Calculated properties

PBE0-D3(BJ) predicts that the gas-phase reaction SbH2(NEtMe) → SbH3 + MeN=CHMe has a size of the imaginary frequency along the reaction coordinate at the transition state of 815 cm⁻¹, a transition-state C-H bond length (bond being broken) of 2.034 Å, a transition-state Sb-N bond length (bond being broken) of 2.176 Å and a TS Sb-H bond distance (bond being made) of 2.108 Å.
LAK on r²SCAN geometries predicts that an O atom (bonded to 3 In and 1 Ga; 3.23 Å from the defect) at an O vacancy (charge 0; the missing O was bonded to 2 In and 1 Ga; nearest metals Ga at 1.6 Å, In at 1.8 Å, In at 2.4 Å, Ga at 3.3 Å and Zn at 3.4 Å) in InGaZnO4 (amorphous, quench rate = 3 K/ps) (remark: such values missed their lab check; a learned potential made the glass) has a NQCC C_Q for ¹⁷O of 3.99 MHz.
r²SCAN+rVV10 gives the reaction Ru(tmm)(CO)3 → C7H5O3Ru* + H* (by C-H scission; Ru(tmm)(CO)3 = tricarbonyl(trimethylenemethane)ruthenium) at a full inhibitor layer of butylphosphonic acid (bound by BuPO3H2 → PC4H10O3* + ½ H2; 5.4 per nm²), less one molecule per cell, on bare W(110) (1.48 nm² cell) (remark: not checked against measurements; the reference layer relaxed to a lower form) a reaction energy from the separated reactants to the adsorbed products of 1.14 eV.
transition-state theory on r²SCAN+rVV10 predicts that the reaction O-H* + CoCp(CO)2 → O-Co(CO)2* + CpH (CoCp(CO)2 = dicarbonyl(cyclopentadienyl)cobalt) on amorphous SiO2 with 4.1 OH per 100 Å² of surface (cell footprint 1.45 nm², gas pressure set to 10 Pa) (remark: this method missed its lab check on sticking probabilities; a lower path may exist; one patch of a glass that a learned potential made; other bonds change too; the slab has a lower form) has a log10 of the site-normalized net reaction rate in s⁻¹ at 150 °C, with competing channels neglected of -13.7, a log10 of the site-normalized net reaction rate in s⁻¹ at 250 °C, with competing channels neglected of -11.1, a log10 of the site-normalized net reaction rate in s⁻¹ at 350 °C, with competing channels neglected of -9.4 and a log10 of the site-normalized net reaction rate in s⁻¹ at 450 °C, with competing channels neglected of -8.1.
PBE0-D3(BJ)//ωB97X-D3(BJ) gives the gas-phase ion-pair formation e⁻ + BCl(OH) → BCl⁺ + OH⁻ + e⁻ (remark: not checked against measurements) a 0 K thermochemical limit for the reaction of 12.96 eV.
ωB97M-V//ωB97X-D3(BJ) gives the gas-phase dissociative electron attachment e⁻ + Ge2H4 → GeH2⁻ + GeH2 (parent molecule: digermene) (remark: not checked against measurements) a 0 K thermochemical limit for the reaction of 0.52 eV.
rev-vdW-DF2 gives surface decomposition of SiBr2I* to SiBrI* + Br* on the Si termination of TiSi2(111) in the C54 phase a breaking Si-Br bond distance at the TS of 3.02 Å, a ν_imag of the transition state (magnitude, slab frozen) of 37 cm⁻¹, a Bader charge on the adsorbate in the transition state (net) of -0.72 e and a ΔZPE‡ (forward) of -0.01 eV.
CCSD(T)//ωB97X-D3(BJ) gives gas-phase negative ion formation via e⁻ + IO2 → IO⁻ + O (remark: not checked against measurements) a 0 K thermochemical limit for the reaction of 0.16 eV.
r²SCAN + a Boltzmann size-effect model predicts that Cu2Al3 in P-3m1, no. 164 (single-crystalline, (10-10) top surface, in-plane current with I ⟂ [-12-10], specularity parameter p = 0 at all surfaces) (remark: not checked against measurements; its bulk resistivity comes from a calculation that missed its lab check) has a 295 K resistivity of a 5 nm-thick film of 23.6 μΩ-cm, a 295 K resistivity of a 10 nm-thick film of 16.1 μΩ-cm and a 295 K resistivity of a 20 nm-thick film of 11.9 μΩ-cm.
harmonic transition-state theory on rev-vdW-DF2 predicts that the elementary step CH3C(C)CHC(CH3)CHO* + * → CH3C(C)CHC(CH3)CO* + H* on Ru(0001) (remark: this method missed its lab check on barriers) has a log10 of the rate constant of the forward reaction in s⁻¹ at 200 °C of 12.8, a log10 of the rate constant of the forward reaction in s⁻¹ at 300 °C of 12.8, a log10 of the rate constant of the forward reaction in s⁻¹ at 400 °C of 12.9 and a log10(k_rev/s⁻¹) at 300 °C, per site at unit coverages of 5.8.
DFT (LDA) predicts that Al-substituted rutile TiO2 (16-f.u. supercell, 2 Al_Ti, 1 oxygen vacancy) (lowest arrangement found, (110) film at -2% biaxial strain, space group Fmm2, the ideal rutile cell's axes a ≤ b) (remark: not checked against measurements; the rutile cell can't hold a distortion that may lower it; for one orientation of the dopants) has a unit-cell dimension a of 4.525 Å, a unit-cell dimension b of 4.525 Å, a cell length c of 2.854 Å, a cell volume per formula unit of 29.18 Å³ and a max(abs(α − 90°), abs(β − 90°), abs(γ − 90°)) of 3.0 °.
rev-vdW-DF2 on r²SCAN+rVV10 geometries gives the reaction Si-N + H2O → Si-OH + H-N of one molecule with one Si-N bond in hydrogenated amorphous silicon nitride (SiN:H) with 20% H (modelled as Si44N62H26) (at one 1.79 Å bond picked for a low transition state and for a low product, with the attacked Si bonded to 1 H and 3 N, and the leaving N to 1 H and 2 Si at angles of 109° and 136° to the bond) (remark: the same calculation in r2SCAN+rVV10 missed its lab check on reaction energies; the glass is a bond-switching model; includes a lasting rearrangement of the glass) a product-state energy with the free molecule plus empty glass as the zero of energy (negative = more stable) of -1.27 eV.